Within DFT-PBEsol, BeZn3Se2Te2 (Pmm2) (remark: without LO-TO splitting) is found to have an ω_max(Γ) of 477 1/cm.